{"formula": "Σ67 (337)[1-10] symmetric tilt grain boundary in fcc Ir", "xc": "LAK + Landauer transport", "remark": "the same calculation in r2SCAN missed its lab check", "area-specific resistance [fΩ m²]": 0.634, "R̄ [%]": 55.8, "Landauer conductance divided by cross-sectional area [×10¹⁵ S/m²]": 0.8803}